Calculated properties

DFT-PBEsol predicts that C₂CsF₂O₆Rb₅ (space group No. 6) has a formation energy of -2.00 eV/atom.

r²SCAN+D3(BJ) predicts that HfSn3O8 (space group P2/m) has a formation energy of -2.39 eV/atom.

DFT-PBEsol gives Bi₂P₆Sn₃ (space group No. 160) a formation energy of 0.02 eV/atom.

optB88-vdW gives Cr₂GeSn₃ (space group No. 38) a formation energy of 0.38 eV/atom.